compound, symmetry, case, functional, result
wurtzite cadmium sulphide, -, +2% [11-20] uniaxial strain, vdW-DF-C09, E_strained − E_unstrained 1.254 meV atom⁻¹; uniaxial normal stress (compression negative) 0.805 GPa
PbBrI, P2_1/m, +2% biaxial (100) strain at constant perpendicular cell length, rVV10, "E_strained − E_unstrained 3.589 meV atom⁻¹; average in-plane normal stress (+ tensile, − compressive) 0.694 GPa"